Calculations on Zr2N (P4_2/mnm, #136) with rev-vdW-DF2 yield a lowest optical-branch frequency at the BZ center (negative for an imaginary mode) of 44.10 1/cm.
With HSE, we obtain for FeZn2Cu (P4/mmm, #123) an E_form of -0.1 eV/atom.
Calculations on MgZnRb2F6 (Fm-3m) with GGA-PBEsol yield a low-frequency dielectric constant of 7.
Calculations on ZrTiNi2Ge4 (P4mm, #99) (at 10 GPa) with r²SCAN yield a DOS near E_F (about ±0.2 eV) of 0.632 states/eV per atom.
Calculations on ScInSe3 (P21/m) with r²SCAN yield an E_form of -1.3 eV/atom.
Calculations on Hf2ZrS2Se4 (C2/m) (-2% biaxial strain in the (001) plane) with HSE06+D3(BJ) (remark: without LO-TO splitting) yield a top zone-centre optical mode of 328 1/cm.
Calculations on beta-cristobalite silicon(IV) oxide (I-42d, #122) (+4.5% biaxial strain in the (110) plane) with optB88-vdW yield a lowest optical-branch frequency at the BZ center (negative for an imaginary mode) of 127.8 1/cm.
Calculations on LiNbRhTl (F-43m) with GGA-PBEsol yield an orientationally averaged effective hole mass (harmonic average) of 0.301 mₑ, an isotropic shear modulus μ (Hill approximation) of 57.59 GPa, an isotropic Young's modulus in the Voigt–Reuss–Hill (VRH) scheme of 153.2 GPa, an elastic stiffness coefficient c11 of 198.7 GPa and an elastic stiffness coefficient c12 of 126.8 GPa.
With GGA-PBEsol, we obtain for YCuSe2 (C2/m) a volume of 22 Å^3/atom.
With PET-MAD-S 1.6 (machine-learned potential), we obtain for Pb3GeSSe3 (Cm, #8) (remark: without LO-TO splitting) a top zone-centre optical mode of 197 1/cm.
With GGA-PBEsol, we obtain for Sn2OFBr (Cmme, #67) an orientationally averaged effective hole mass (harmonic average) of 1.336 mₑ, an isotropic shear modulus μ (Hill approximation) of 17.60 GPa, an isotropic Young's modulus in the Voigt–Reuss–Hill (VRH) scheme of 46.52 GPa, a ν_H of 0.321 and a longitudinal wave velocity of the polycrystalline aggregate of 3.356 km/s.
With PET-OMAD-S (machine-learned potential), we obtain for Sc2CuRu (P4/mmm, #123) a speed of sound (shear waves, polycrystal) of 2.794 km/s and a θ_D from elastic constants of 368.2 K.